Calculated properties

At the mBEEF level, a (010) slab of Mo3Ti (approximately 9 Å thick, {110} in cubic notation, with tantalum replacing the outermost titanium) shows a vacuum work function of 4.60 eV.
According to HSE06 hybrid DFT, the (100) surface plane of CoGeMg (No. 129) (film thickness 13.4 Å) has a vacuum work function of 4.22 eV.